Calculated properties

Task: estimate the HSE06 hybrid DFT result for Pt$_{6}$SbTa (space group P4/mmm, tetragonal) (remark: without LO-TO splitting).
Answer: maximum zone-center phonon frequency (no LO-TO splitting) 178 cm⁻¹

Q: What does DFT-LDA give for CaNaP (space group F-43m, cubic) (remark: without LO-TO splitting)?
A: The maximum zone-center phonon frequency (no LO-TO splitting) is 245 cm⁻¹.

Q: What does DFT (PBEsol) give for As$_{4}$BeMgSi$_{2}$ (space group I-4, tetragonal) (remark: without LO-TO splitting)?
A: The maximum zone-center phonon frequency (no LO-TO splitting) is 479 cm⁻¹.

Task: estimate the SevenNet-l3i5 (machine-learned potential) result for Ag$_{2}$CuPbSe$_{4}$ (space group I-4, tetragonal) (remark: without LO-TO splitting).
Answer: maximum zone-center phonon frequency (no LO-TO splitting) 184 cm⁻¹